DFT results

Within DFT-r2SCAN, trigonal ZrGeTi2O8 [P3] (at 8 GPa) is found to have an a-axis lattice constant of 4.970 angstrom, a unit cell dimension c of 9.927 angstrom, a crystal density of 3.031 g/cm3, a mean nearest-neighbour distance of 1.769 angstrom and a ⟨d⟩ from the Ti site to its 4 NNs of 1.789 angstrom.
monoclinic GeTiO4 [P21] was studied in DFT-PBE, where its crystal density equals 2.376 g/cm3, its mean nearest-neighbour distance equals 1.763 angstrom, its a-axis lattice constant equals 5.617 angstrom, its unit cell dimension b equals 9.270 angstrom, its unit cell dimension c equals 5.682 angstrom and its angle between the a and c axes of the conventional cell equals 119.3 °.